Calculated properties

amorphous Al2O3 sandwiched between Mo(110) electrodes with 6.2 additional O atoms/nm², O atom (bonded to 3 Al at 1.72 to 1.82 Å; 2.4 Å from the defect's centre; 3.5 Å into the amorphous Al2O3 from the electrode's outer plane) at an O vacancy (3.9 Å into the amorphous Al2O3 from the electrode's outer plane) in a stack | PBEsol ΔSCF on r2SCAN geometries (remark: atoms' shifts narrowly missed their lab check; one small model of the interface; the stack has a lower, rebuilt form; includes a wider rearrangement of the stack) | O 1s core-level shift relative to the same atom in the defect-free structure: 0.87 eV | ΔEB^initial(O 1s) vs. the same atom without the defect: 0.88 eV | O 1s chemical shift due to final-state effects, relative to the same atom in the defect-free system: -0.01 eV
amorphous InGaZnO4, Ga atom (bonded to 4 O; 3.79 Å from the defect) at an O vacancy (charge +2; the missing O was bonded to 1 In, 2 Ga and 1 Zn; nearest metals In at 2.3 Å, Zn at 2.3 Å, Ga at 2.4 Å, Ga at 2.7 Å and Ga at 2.9 Å) | LAK on r2SCAN geometries (remark: such values missed their lab check; a learned potential made the glass; includes a lasting rearrangement of the glass) | gallium-71 quadrupolar coupling C_Q: -18.9 MHz